We ran LAK ΔSCF on r²SCAN geometries on a W atom (bonded to 1 H at 1.89 Å, 1 O at 2.33 Å and 6 W at 2.67 to 3.22 Å; bonded to the added H; in the electrode's outer plane) at H on O's site (1.3 Å outside the electrode's outer plane) in a stack of amorphous HfO₂ capacitor with W(110) electrodes and 6.2 excess O atoms per nm² (remark: atoms' shifts narrowly missed their lab check; one small model of the interface; the stack has a lower, rebuilt form) and found that its core-level W 4f binding-energy shift (relative to the same atom without the defect) is -0.25 eV.